Calculated properties

SiCCl3F3 (space group C2/m); HSE06; calculated band gap: 7.75 eV
trigonal Bi2CaO6 (space group P-31m); HSE06; calculated band gap: 2.81 eV
tetragonal Sn2GaLa5 (space group I4/mcm); r²SCAN+rVV10; calculated band gap: 0.00 eV
orthorhombic Bi2Ag2La (space group Cmcm); r2SCAN; calculated band gap: 0.00 eV
HgBeSe2 (space group I-42d); evGW0; calculated band gap: 2.23 eV
AgCu15Zn8Si8S32 (space group P1); r²SCANh; calculated band gap: 2.52 eV
cubic germanium monotelluride (space group Fm-3m); HSE06; calculated band gap: 0.42 eV; vs experiment: GeTe (R3m): optical gap 0.5 eV
tetragonal AlHg2CuTe4 (space group I-42m); HSE06; calculated band gap: 0.99 eV
orthorhombic CaLiAs (space group Pnma); HSE06+D3; calculated band gap: 1.61 eV
alpha-silver antimony disulfide (space group C2/c); HSE06; calculated band gap: 2.12 eV; vs experiment: band gap 1.7 eV (miargyrite)
hexagonal KGeP (space group P63mc); HSE06; calculated band gap: 1.37 eV
chalcopyrite copper gallium selenide; DD-r²SCANH with spin-orbit coupling; calculated band gap: 1.27 eV; vs experiment: band gap 1.63 eV
rhombohedral AlSe (aluminium monoselenide) (space group R3m); HSE06+D3; calculated band gap: 1.70 eV
monoclinic TaZrO4 (space group P21/c); HSE06; calculated band gap: 0.76 eV
orthorhombic PbZrO3 (lead zirconium oxide) (space group Amm2); HSE06; calculated band gap: 3.70 eV
tetragonal AuAg3La20S32 (space group I-4); r²SCANh; calculated band gap: 2.10 eV